DFT results

With DFT-HSE06, we obtain for an H interstitial near the interface of fully strained Al0.25Ga0.75N on GaN(0001) (2.7 Å into the GaN from interface 1, the Ga face, (0001), of GaN against Al0.25Ga0.75N, bonded to 1 N at charge +1, bonded to 3 Ga at charge -1) (remark: one site in one model; this method missed its lab check) an isotropic HFCC (1H) of the atom with the largest spin population, charge state 0 of 1198.6 MHz.
Calculations on interstitial H near the interface of amorphous SiO2 on amorphous InGaZnO4 (4.1 Å into the amorphous SiO2 from interface 2, bonded to 1 O at charge +1, bonded to 1 Si at charge -1) with DFT-HSE06 (remark: one site in one model; this method missed its lab check) yield an isotropic HFCC (1H) of the atom with the largest spin population, charge state 0 of 1459.2 MHz.